Computed values

compound  system  theory  remark  isotropic ¹H hyperfine coupling [MHz]  principal ¹H hyperfine value (smallest in size) [MHz]  principal ¹H hyperfine value (middle in size) [MHz]  principal ¹H hyperfine value (largest in size) [MHz]
amorphous indium gallium zinc oxide with an atomic ratio of In:Ga:Zn = 2:2:1  H atom (neighbours Zn at 1.66 Å (which has 4 O), Ga at 1.92 Å (4 O); nearest O at 2.10 and 2.51 Å) with the most spin in its sphere at interstitial H (charge 0; as H on metal; nearest metals Zn at 1.7 Å, Ga at 1.9 Å, In at 2.9 Å, Ga at 3.1 Å and In at 3.1 Å)  r2SCAN  a learned potential made the glass; the structure isn't a minimum in HSE06; this form is never the stable one in HSE06  638  635  638  643
a-GaZnO (Ga:Zn = 1:1)  H atom (neighbours Ga at 1.60 Å (which has 3 O), Ga at 1.97 Å (4 O); nearest O at 2.30 and 2.52 Å) at an O vacancy holding one H (charge 0; as H on metal; the missing O was bonded to 3 Ga; nearest metals Ga at 1.8 Å, Ga at 1.9 Å, Ga at 2.3 Å, Zn at 3.1 Å and Zn at 3.2 Å)  HSE06 on r²SCAN geometries  not checked against measurements; a learned potential made the glass; this form is never the stable one in HSE06  5.4  3.4  4.3  8.5
a-InGaZnO4  H atom (no metal; nearest O at 1.99 and 2.55 Å; H at 0.774 Å) at an O vacancy holding two H (charge +1; as H2; the missing O was bonded to 2 In and 1 Ga; nearest metals In at 2.1 Å, Ga at 2.3 Å, In at 3.0 Å, Ga at 3.7 Å and Ga at 3.8 Å)  HSE06 on r²SCAN geometries  not checked against measurements; a learned potential made the glass; it may ionize in a larger cell; this form is never the stable one in HSE06  98  96.0  96.0  101
amorphous In-Ga-Zn oxide (In:Ga:Zn = 1:1:4)  H atom (neighbours Zn at 1.57 Å (which has 3 O), In at 1.95 Å (4 O); nearest O at 2.34 and 2.54 Å) at an O vacancy holding one H (charge 0; as H on metal; the missing O was bonded to 2 In and 2 Zn; nearest metals In at 1.9 Å, In at 2.2 Å, Zn at 2.3 Å, Zn at 2.5 Å and In at 3.5 Å)  LAK on r²SCAN geometries  not checked against measurements; a learned potential made the glass; it may ionize in a larger cell; this form is never the stable one in HSE06  4.6  3.2  3.9  6.8
amorphous indium gallium zinc oxide with an atomic ratio of In:Ga:Zn = 3:1:2  H atom (neighbours Zn at 1.90 Å (which has 4 O), In at 2.08 Å (5 O), In at 2.44 Å (5 O); nearest O at 2.27 and 2.30 Å) with the most spin in its sphere at interstitial H (charge 0; as H on metal; nearest metals Zn at 1.9 Å, In at 2.1 Å, In at 2.4 Å, Zn at 2.8 Å and In at 3.3 Å)  LAK on r²SCAN geometries  a learned potential made the glass; the structure isn't a minimum in HSE06; this form is never the stable one in HSE06  736  733  737  739
a-Ga2O3  H atom (neighbours Ga at 1.75 Å (which has 4 O); nearest O at 2.03 and 2.21 Å) at interstitial H (charge 0; as H on metal; nearest metals Ga at 1.8 Å, Ga at 2.2 Å, Ga at 2.6 Å, Ga at 2.8 Å and Ga at 3.4 Å)  LAK on r²SCAN geometries  a learned potential made the glass; this form is never the stable one in HSE06  948  940  948  957
a-GaZnO (Ga:Zn = 5:1)  H atom (neighbours Ga at 2.02 Å (which has 4 O); nearest O at 1.88 and 2.27 Å) with the most spin in its sphere at interstitial H (charge 0; as H on metal; nearest metals Ga at 2.0 Å, Ga at 2.4 Å, Ga at 2.9 Å, Ga at 3.0 Å and Ga at 3.0 Å)  LAK on r²SCAN geometries  a learned potential made the glass; this form is never the stable one in HSE06  1157  1148  1157  1165
amorphous indium gallium zinc oxide with an atomic ratio of In:Ga:Zn = 2:3:1  H atom (no metal; nearest O at 2.39 and 2.41 Å; H at 0.748 Å) at an O vacancy holding two H (charge +1; as H2; the missing O was bonded to 1 In, 2 Ga and 1 Zn; nearest metals Ga at 2.1 Å, Ga at 2.3 Å, In at 2.4 Å, Zn at 2.8 Å and Ga at 3.4 Å)  r2SCAN  not checked against measurements; a learned potential made the glass; this form is never the stable one in HSE06  14.3  11.0  13.9  18.0
amorphous indium gallium zinc oxide with an atomic ratio of In:Ga:Zn = 2:1:2  H atom (neighbours Zn at 1.61 Å (which has 2 O), In at 1.83 Å (4 O); nearest O at 2.48 and 2.81 Å) at an O vacancy holding one H (charge 0; as H on metal; the missing O was bonded to 2 In and 1 Zn; nearest metals Zn at 1.8 Å, In at 2.1 Å, In at 2.4 Å, Zn at 2.9 Å and Ga at 3.6 Å)  LAK on r²SCAN geometries  not checked against measurements; a learned potential made the glass; this form is never the stable one in HSE06  69.7  67.2  68.5  73.5
amorphous Ga-Zn oxide (Ga:Zn = 2:1)  H atom (neighbours Ga at 1.73 Å (which has 3 O), Zn at 1.83 Å (3 O), Ga at 2.13 Å (4 O); nearest O at 2.46 and 2.62 Å; H at 1.77 Å) at an O vacancy holding two H (charge +1; as two H on metals; the missing O was bonded to 2 Ga and 1 Zn; nearest metals Zn at 1.8 Å, Ga at 1.9 Å, Ga at 2.2 Å, Ga at 3.0 Å and Ga at 3.3 Å)  HSE06 on r²SCAN geometries  a learned potential made the glass; the structure isn't a minimum in HSE06; this form is never the stable one in HSE06  488  482  483  498
amorphous indium gallium zinc oxide with an atomic ratio of In:Ga:Zn = 5:1:6  H atom (nearest O at 0.972 and 2.65 Å; its O has Zn at 2.05 Å (which has 4 O), In at 2.30 Å (5 O), In at 2.33 Å (5 O)) at an O vacancy holding two H (charge +1; as one H on metal and a hydroxyl; the missing O was bonded to 2 In and 1 Ga; nearest metals Ga at 1.9 Å, In at 2.4 Å, In at 2.5 Å, Zn at 3.2 Å and Zn at 3.7 Å)  HSE06 on r²SCAN geometries  not checked against measurements; a learned potential made the glass; this form is never the stable one in HSE06  -15.9  7.9  -24.7  -30.8
a-InZnO (In:Zn = 2:1)  H atom (neighbours In at 1.85 Å (which has 4 O), In at 1.88 Å (4 O); nearest O at 2.57 and 2.59 Å) at an O vacancy holding two H (charge +1; as two H on metals; the missing O was bonded to 3 In and 1 Zn; nearest metals In at 2.2 Å, In at 2.2 Å, In at 2.5 Å, Zn at 2.6 Å and In at 3.3 Å)  LAK on r²SCAN geometries  a learned potential made the glass; the structure isn't a minimum in HSE06; this form is never the stable one in HSE06  47.9  45.1  46.3  52.2